Simulation summary

Task: estimate the ωB97M-V//ωB97X-D3(BJ) result for gaseous Hf(NH2)(NMe2)3 (name: amidotris(dimethylamido)hafnium).
Answer: N 2p contribution to the orbital from which the electron is removed in vertical ionisation 72 %, H 1s contribution to the orbital from which the electron is removed in vertical ionisation 17 %, Hf 5d contribution to the orbital from which the electron is removed in vertical ionisation 6 % and r.m.s. radius of the orbital that loses an electron on vertical ionisation 1.7 Å

Q: What does ωB97M-V//ωB97X-D3(BJ) give for gaseous NBr2 (name: nitrogen dibromide)?
A: The N 2p contribution to the orbital from which the electron is removed in vertical ionisation is 54 %, the Br 4p contribution to the orbital from which the electron is removed in vertical ionisation is 45 % and the r.m.s. radius of the orbital that loses an electron on vertical ionisation is 1.6 Å.